Calculated properties

Cs₄HgP₂ (cesium mercury phosphide) (R-3m), (11-20) slab, 9.2 Å slab | r²SCAN | electron affinity (EA) 1.70 eV